Within r²SCAN with HSE06 band edges, Pd on B's site in zinc-blende BP (F-43m) is found to have a zero-phonon transition energy for electron capture by the q = +1 defect of 1.11 eV, a Franck–Condon shift for electron capture at charge +1 of 0.12 eV, an average phonon energy ⟨ħω⟩ for electron trapping at a defect of charge +1 of 58 meV, a lower bound on the electron–phonon coupling strength (Huang–Rhys S) for electron capture at defect charge +1 of 2.1, a configuration-coordinate crossing-point barrier for electron capture by the +1 charge state of 1.99 eV and a photoluminescence linewidth at room temperature for recombination of a conduction-band electron with the defect in charge state +1 of 0.22 eV.

Within harmonic transition-state theory on optB88-vdW//rev-vdW-DF2, the reaction Rh(C2H4)2(acac)* + O* → Rh(CH3C(O)CHC(CH2)O)(C2H4)2* + OH* on Rh(211) precovered with 7.9 O per nm² (1.78 nm² cell, acac: acetylacetonate) (remark: the same calculation in rev-vdW-DF2 missed its lab check on clean surfaces' barriers; the surface itself rearranges; the layer rearranges into a higher form than its reference, and a lower one may exist; the barrier may be too high, as the path starts above the reactants' lowest state; may be too fast, as any rise to the separated fragments isn't counted) is found to have a base-10 logarithm of the per-site forward rate constant in s⁻¹ at 200 °C and unit coverages of -4.6, a base-10 logarithm of the per-site forward rate constant in s⁻¹ at 300 °C and unit coverages of -1.8 and a base-10 logarithm of the per-site forward rate constant in s⁻¹ at 400 °C and unit coverages of 0.2.

A C atom (in C6H6N; bonded to N and 2 C) of reacted aniline (split into C6H6N (on Si) and H (on N)) on clean β-Si3N4(10-10) slab (coverage 0.76 per nm²) was studied in r²SCAN+rVV10 (remark: other products may be lower), where its C–N bond length equals 1.39 Å, its lower end of the C–C bond-length range equals 1.40 Å, its longest C–C bond length equals 1.44 Å and its height h above the top non-H atom of the adsorbate-free slab equals 2.4 Å.

The band of the rock of CH3 bonded to N (the 3rd highest in wavenumber of 4 such; one mode per cell) at the reacting site after the step SiMe3(NMe2) → SiMe3* + NMe2* on Mo(110) (clean) (1.1 nm² cell) was studied in rev-vdW-DF2 (remark: not checked against measurements; the product may have lower forms), where its surface-normal component of the infrared intensity per cell equals 0.0 km/mol.

Within HSE06-D3(BJ)//r²SCAN+rVV10, the etch step (*O)3Si(OH) + HF(g) + NH3(g) → (*O)3SiF + H2O(g) + NH3(g) (HF replacing OH, with NH3 as the proton's relay) on OH-terminated α-cristobalite SiO2(101) (4.9 single silanols/nm²) (1.63 nm² cell) (remark: not checked against measurements; a proton is already shared or passed in the adsorbed state; other bonds change too) is found to have a total adsorption energy of both molecules before reaction, negative if bound of -1.76 eV.

Within harmonic transition-state theory on r²SCAN+rVV10//rev-vdW-DF2, the surface reaction SiH2Cl2_ad → SiHCl2_ad + H_ad on Si-terminated WSi2(112) (tetragonal phase) in the presence of 8.0 coadsorbed Cl per nm² (1.24 nm² cell) (remark: the same calculation in rev-vdW-DF2 missed its lab check on clean surfaces' barriers; the surface itself rearranges; the layer rearranges into a lower form than its reference; the layer has a lower arrangement that the search missed; counts from the reactant's rearranged layer; the top may be too high, as its layer is in a higher form than the reactant's; may include a further rebuilding of the surface) is found to have a 200 °C forward rate constant, log10(k/s⁻¹) of -12.6, a 300 °C forward rate constant, log10(k/s⁻¹) of -8.3 and a 400 °C forward rate constant, log10(k/s⁻¹) of -5.3.

Within DD-r²SCAN, the complex formed by a substitutional lithium impurity at the gallium site and fluorine in an interstitial position in wurtzite GaN (P6_3mc, No. 186) (net spin 1 μB at charge 0 and 0 μB at charge -1) (remark: the same atoms are lower as another defect; such barriers missed their lab check, and real ones can be far lower) is found to have a classical barrier to electron trapping by the defect in charge state 0, from configuration-coordinate curves of 0.83 eV, a Marcus barrier for electron capture in charge state 0 of 0.84 eV and a Marcus barrier height for hole trapping at the defect with charge -1 of 0.10 eV.

Within DFT-HSE06, As on Si's site near the interface of SiO2 on Si(001) (model 3) (1.6 Å into the amorphous SiO2 from interface 2, at a site bonded to 4 O) (remark: one site in one model; shallow levels aren't counted) is found to have a stable charge state q for EF = EV (Si) of 1 e and a stable defect charge at the n-type limit of the Si gap (EF = E_CBM) of -1 e.

Within LC-ωPBE-D3(BJ)/SMD//B3LYP-D4, the aqueous cleavage of the As-O bond of As(OH)2-OAs(OH)2 (a cluster model of the native oxide of a III-V compound of As) by OH⁻ (3 further explicit waters, etchant at 1 mol/L, associative path) (remark: this method missed its lab check; no saddle was found, so a constrained structure stands in for it; in ωB97M-V/SMD it lies below a neighboring minimum, so is no barrier from that side) is found to have a Gibbs free energy change ΔG on going from the separated reactants to the second TS (As–O scission) at 25 °C of 38.6 kJ/mol.

the gas-phase ion-pair formation e⁻ + Cr(CO)4(OH2) → Cr(CO)3(OH2)⁻ + CO⁺ + e⁻ was studied in PBE0-D3(BJ)//ωB97X-D3(BJ) (remark: not checked against measurements; a ground state's spin is unsure), where its Eth (thermochemical, 0 K) equals 14.77 eV.

a near-interface V_O–H defect in the m-HfO2(001)/a-SiO2 stack (0.6 Å into the amorphous SiO2 from interface 1) was studied in DFT-HSE06 (remark: one site in one model; the passivant doesn't stay bonded at the defect; not checked against measurements), where its dissociation energy for release of a free H atom, defect charge q = +2 in both initial and final states equals 0.48 eV.

Within HISS, an In-vacancy defect near the interface of pseudomorphically strained In0.5Ga0.5As on InP(001) (2.2 Å into the In0.5Ga0.5As from interface 1, at a site bonded to 4 As) (remark: one site in one model; a metastable level in HSE06; the defect moves or rebonds away from this site; not converged with the cell's size; a broken-symmetry spin state; the same calculation in HSE06 missed its lab check) is found to have a 0/-1 trap level above the In0.5Ga0.5As valence band edge of 0.60 eV.